Calculated properties

At the G0W0@ωB97X-D3(BJ)//ωB97X-D3(BJ) level, gaseous Mo(iPr)Cl5 (name: pentachloro(isopropyl)molybdenum) (remark: not checked against measurements) shows a binding energy of occupied level 13 counted down from the HOMO, degenerate levels counted once of 15.0 eV, a binding energy of occupied level 14 counted down from the HOMO, degenerate levels counted once of 15.7 eV, a binding energy of occupied level 15 counted down from the HOMO, degenerate levels counted once of 16.4 eV, a binding energy of occupied level 16 counted down from the HOMO, degenerate levels counted once of 17.2 eV, a binding energy of occupied level 17 counted down from the HOMO, degenerate levels counted once of 20.3 eV and a binding energy of occupied level 18 counted down from the HOMO, degenerate levels counted once of 23.6 eV.
According to hybrid DFT (HSE06), interstitial Pd in WO3 (P21/c) (remark: a lower state may be missing; a charge may not be stable; this method missed its lab check on levels) has a zero-phonon line for electron capture in charge state +4 of 1.65 eV, an E_rel (e⁻ capture at q = +4) of 1.15 eV, an average phonon energy for electron capture in charge state +4 of 58 meV and a classical barrier for nonradiative electron capture in the +4 charge state of 0.06 eV.
According to HSE06 on r²SCAN geometries, a Ga atom (bonded to 5 O; 3.93 Å from the defect) at an O vacancy (charge +2; the missing O was bonded to 2 In, 1 Ga and 1 Zn; nearest metals Ga at 2.1 Å, In at 2.3 Å, Zn at 2.6 Å, In at 3.1 Å and Zn at 3.3 Å) in amorphous In-Ga-Zn oxide (In:Ga:Zn = 1:2:1) (remark: such values missed their lab check; a learned potential made the glass) has a ⁷¹Ga quadrupole coupling C_Q (eQV_zz/h) of -28.9 MHz.
According to optB88-vdW//rev-vdW-DF2, the reaction Ir(CH2CHCH2)3* → Ir(CH2CHCH2)2(CH2CHCH)* + H* on Ir(111) precovered with 7.4 O per nm² (1.61 nm² cell) (remark: the same calculation in rev-vdW-DF2 missed its lab check on clean surfaces' barriers; the barrier may be too low, as DFT didn't follow the whole path) has an E_TS − E_IS, with the adsorbed reactant as initial state of 0.99 eV.
At the r²SCAN ΔSCF on r²SCAN+rVV10 geometries level, an N atom (bonded to 2 C and Si, and to Ga of the surface) of intact adsorbed SiMe2(NMe2)2 on pristine GaAs (110) facet (θ = 0.74 nm⁻²) (remark: its lab check passed, but had no case like this) shows a N 1s BE (vs. E_vac of the adsorbate-free surface, one-point calibration to experiment) of 404.35 eV.
At the DFT (r2SCAN) level, a Ga atom (neighbours O at 1.87, 1.90, 1.98, 2.00 and 2.09 Å; nearest metal In at 3.08 Å; 2.7 Å from the defect) at interstitial H (charge +1; as a hydroxyl; nearest metals Ga at 2.3 Å, In at 2.4 Å, In at 2.6 Å, Ga at 2.7 Å and In at 2.9 Å) in amorphous InGaO_x (In/Ga = 1/2) (remark: such values missed their lab check; a learned potential made the glass) shows a ⁷¹Ga quadrupole coupling C_Q (eQV_zz/h) of 12.3 MHz and a η (EFG) of 0.50.
According to HSE06 on r²SCAN geometries, an O atom (bonded to 2 In and 2 Ga; 2.65 Å from the defect) at an O vacancy holding one H (charge +1; as H on metal; the missing O was bonded to 2 In and 2 Ga; nearest metals Ga at 1.9 Å, Ga at 2.4 Å, In at 2.4 Å, In at 2.8 Å and In at 3.4 Å) in a-InGaZnO (In:Ga:Zn = 2:3:1) (remark: such values missed their lab check; a learned potential made the glass) has a ¹⁷O quadrupolar coupling constant C_Q of -3.17 MHz.
At the LAK on r²SCAN geometries level, an O atom (bonded to 1 In and 3 Zn; 3.62 Å from the defect) at interstitial H (charge -1; as H on metal; nearest metals Ga at 1.6 Å, Zn at 2.4 Å, Ga at 2.8 Å, Zn at 2.9 Å and Ga at 3.0 Å) in amorphous In-Ga-Zn oxide (In:Ga:Zn = 1:4:1) (remark: such values missed their lab check; a learned potential made the glass; usually not the lowest form at this charge) shows a ¹⁷O quadrupolar coupling constant C_Q of 2.06 MHz.
According to r²SCAN+rVV10, wurtzite GaN with Mg on 12.5% of the cation sites and Sn on 12.5% of the cation sites (stress-free, one quasi-random Ga36Mg6Sn6N48 cell, uniform polarization reversal through the layered hexagonal structure) has an anion switching displacement relative to the cations (mean) of 1.272 Å and a path-averaged Z* per anion of -2.98 e.
According to HSE06-D3(BJ)//r²SCAN+rVV10, the reaction ZrCp(NMe2)3 → Zr(C5H5)(NMe2)2* + NMe2* (dissociative adsorption) on bare (1̄11) surface of monoclinic HfO₂ (1.31 nm² slab cell) (remark: r2SCAN+rVV10 missed its lab check on barriers; a more strongly bound state lies off this path) has a transition-state energy relative to the adsorbed state of 0.81 eV and an overall kinetic barrier (largest cumulative energy climb between any state and a later one) of 0.81 eV.
According to DFT-PBEsol, O-deficient, Sr-doped monoclinic Hf₀.₅Zr₀.₅O₂ (P21/c), 3.12% of cation sites holding Sr and 1.56% of O sites empty for charge neutrality (in-plane cell vectors of the polar phase's (111) plane scaled by +1% biaxial strain, own orientation of lowest energy, one special quasi-random Zr₁₆Hf₁₅SrO₆₃ cell) (remark: not checked against measurements) has a ΔE vs. polar Pca21 film of 23.5 meV per formula unit.
At the RPBE on r²SCAN geometries level, Hf migration by the vacancy mechanism in OsAl (Pm-3m) (on Al's site, paired with a vacancy of Al, rich limits set by the pure elements or spontaneous vacancies, ignoring other compounds) (remark: the same calculation in r2SCAN missed its lab check; diffusion in real samples may be far faster) shows an E_a for diffusion, equilibrium c_v, Os-rich of 5.87 eV and an E_a for diffusion, equilibrium c_v, Al-rich of 6.59 eV.
According to DFT (r2SCAN), a free-standing 0.4 nm thick (001) film of Pt2Si (I4/mmm) (3 atomic layers, both faces Si-terminated) has a density of states at the Fermi level of 0.124 states/(eV atom).
At the RPBE on r²SCAN+rVV10 geometries level, a shorted capacitor of tetragonal (P4mm) BaTiO3 (001) between Pt(001) electrodes (25 cation planes thick, ending in BaO, fcc Pt strained to fit the film, abrupt single-domain model) (remark: not checked against measurements) shows an internal electric field along the film normal (positive along the polarization) of 0.9 MV/cm.
According to HSE06 on r²SCAN geometries, an O atom (bonded to 2 In and 1 Ga at 1.82 to 2.30 Å) in amorphous InGaO_x (In/Ga = 3/1) (undefected host, quenched structure no. 8) (remark: such values missed their lab check; a learned potential made the glass) has a ¹⁷O quadrupolar coupling constant C_Q of 4.93 MHz.
At the B3LYP-D4/C-PCM level, the third transition state in the aqueous oxidation of the Ga-P bond of Ga(OH)2(H2O)-PH2 (a cluster model of GaP) by H2O2 (1 further explicit water, etchant at 1 mol/L, multistep oxidation; at this point: P-O forms, Ga-P breaks, O-O breaks and H transfer) shows a Ga–P_LG distance (LG: leaving group) of 2.889 Å and a magnitude of the unstable-mode frequency of 567 cm-1.
At the DFT (r2SCAN) level, a Zn atom (neighbours O at 1.91 and 1.94 Å; H at 1.55 Å; nearest metal Zn at 2.95 Å; 1.55 Å from the defect) at an O vacancy with one H 2.1 Å away (charge -1; as H on metal; the missing O was bonded to 1 Ga and 3 Zn; the metals nearest to the vacant site are Ga at 1.7 Å, Zn at 1.8 Å, Zn at 2.0 Å, Zn at 2.6 Å and Zn at 2.7 Å) in amorphous InGaZnO4 (cooled at 270 K/ps) (remark: such values missed their lab check; a learned potential made the glass; it may ionize in a larger cell; metals trap two of the electrons, and in HSE06 such forms are almost never as stable as charge +1; includes a lasting rearrangement of the glass) shows a C_Q(⁶⁷Zn) of 53.5 MHz and a η (EFG) of 0.43.
According to PBE0-D3(BJ)/SMD//B3LYP-D4, the aqueous cleavage of the Si-N bond of Si(NH2)2(OH)-NHSiH3 (a cluster model of silicon nitride) by HF2⁻ (4 further explicit waters, etchant at 1 mol/L, associative path) (remark: this method missed its lab check; in ωB97M-V/SMD it lies below a neighboring minimum, so is no barrier from that side) has a ΔG‡ for H transfer via TS3 measured from the separated reactants at 25 °C of 23.4 kJ mol⁻¹ and a Gibbs free energy change at 25 °C on going from the separated reactants to transition state 4 (breaking of the Si-N bond) of 10.1 kJ mol⁻¹.
According to ωB97M-V//ωB97X-D3(BJ), the gas-phase dissociation YH(tBu)2⁺ (rearranged) → YH(tBu) + tBu⁺ (remark: not checked against measurements) has an energy change on dissociation at 0 K of 2.65 eV.
At the DFT (r2SCAN) level, a Ga atom (neighbours O at 1.88, 1.93 and 1.97 Å; H at 1.84 Å; nearest metal Ga at 2.93 Å; 1.84 Å from the defect) with the most spin in its sphere at an O vacancy with one H 3.0 Å away (charge 0; as H on metal; the missing O was bonded to 2 Ga and 2 Zn; the metals nearest to the vacant site are Ga at 1.9 Å, Zn at 2.1 Å, Ga at 2.1 Å, Zn at 3.2 Å and Ga at 3.2 Å) in amorphous GaZnO_x (Ga/Zn = 2/1) (remark: a learned potential made the glass; this form is never the stable one in HSE06) shows a N_s↑ − N_s↓ in the atom's PAW sphere of 0.118 electrons, a p spin population ρ_p inside the atom's PAW sphere of 0.104 electrons and a d contribution to the atomic spin moment inside the PAW sphere of 0.005 electrons.
According to DFT-PBEsol, HfO₂ (polar orthorhombic Pca2₁) doped with Li on 6.25% of the cation sublattice and charge-balanced by vacancies on 4.69% of O sites (fully relaxed Hf₃₀Li₂O₆₁ supercell, one special quasi-random structure) (remark: not checked against measurements; uncertain, as one strain is very soft) has a B_H of 190 GPa and a modulus of rigidity (Hill average) of 75 GPa.
According to PBEsol on r²SCAN geometries, substitutional platinum on an tantalum site in a-Ni₅₀Ta₅₀ (mean value over the sites sampled) (remark: the same calculation in r2SCAN missed its lab check; a learned potential made the glass; only 2 sites gave a value; sites were chosen for an easy hop of the host's atom) has a relative activation energy for vacancy hopping vs Ta (barrier difference less binding) of 0.76 eV.
According to r²SCAN on a learned potential's geometries, an excess fluorine atom in a-Ti₄₇N₃₃O₂₀ (avg. across cells) (remark: a learned potential made the glass; too high, as those sites weren't relaxed in DFT) has a median relative energy of the remaining sites above the ground-state site of 2.36 eV.
According to DFT (r2SCAN), H_i in a-In-W-Zn-O (In:W:Zn = 3:1:2) (number of atoms: 155, sample index: 1, Fermi level: CBM, reference: ½H₂) (remark: a learned potential made the glass; not checked against measurements; includes a lasting rearrangement of the glass) has a minimum formation energy across sites in the -1 charge state (O–H configuration with two electrons trapped nearby) of -0.28 eV.